Computed values

LAK on r2SCAN geometries predicts that an O atom (bonded to 2 In and 1 Ga; 3.89 Å from the defect) at interstitial H (charge -1; as H on metal; nearest metals Ga at 1.8 Å, In at 2.0 Å, In at 2.7 Å, Ga at 3.2 Å and In at 3.4 Å) in amorphous In-Ga mixed oxide with a molar In-to-Ga ratio of 1:2 (remark: such values missed their lab check; a learned potential made the glass; usually not the lowest form at this charge) has an oxygen-17 quadrupolar coupling C_Q of 5.58 MHz.

RPBE//rev-vdW-DF2 gives the elementary step *Al(CH₃)₃ + *MoF₆ → *Al(CH₃)₃F + *MoF₅ on the Mo(111) surface (remark: the path may rise further; a lower minimum lies just before the saddle; only an estimate, as no saddle converged; further bonds break past the saddle) an activation barrier from reactants adsorbed at infinite separation of 0.38 eV.

r2SCAN+rVV10//rev-vdW-DF2 gives SiH₄/Si-terminated Mo₃Si(110) with an Cl precoverage of 8.9 nm⁻² (periodic surface cell of 1.35 square nanometres) (remark: the same calculation in rev-vdW-DF2 missed its lab check on clean surfaces; it binds differently on the clean surface) a change in adsorption energy relative to the clean surface (positive = weaker binding) of 1.27 eV.

HISS gives interstitial Na near the interface of HfO2/SiO2 on Si(001) (model 2) (2.8 Å into the amorphous SiO2 from interface 3, the second interface of SiO2 with HfO2, bonded to 2 O at charge +1) (remark: one site in one model; shallow levels aren't counted) a thermodynamically stable charge state across the entire band gap of Si of 1 e.